r2SCAN gives La2TiZnAs2O2 [P-4m2] (+1.5% uniaxial strain along [100], other dimensions held) a nearest-neighbor distance averaged over all atoms of 2.469 Å, a minimum distance from As to its nearest neighbors of 2.562 Å and a maximum first-shell bond length around arsenic of 2.580 Å. r2SCAN gives A15 V3Ge (+3% uniaxial strain along [110], other dimensions held) a nearest-neighbor distance averaged over all atoms of 2.446 Å, a minimum distance from Ge to its nearest neighbors of 2.662 Å and a maximum first-shell bond length around germanium of 2.685 Å. r2SCAN predicts that hexagonal FeGe [P6/mmm] (+3% uniaxial strain along [0001], other dimensions held) has a nearest-neighbor distance averaged over all atoms of 2.516 Å, a minimum distance from Fe to its nearest neighbors of 2.494 Å and a maximum first-shell bond length around iron of 2.560 Å. PBEsol gives Ir2CdGa [Fm-3m] a nearest-neighbor distance averaged over all atoms of 2.687 Å, a length of lattice vector a of 6.205 Å and a Cd-site bond length averaged over the 8 nearest neighbours of 2.687 Å.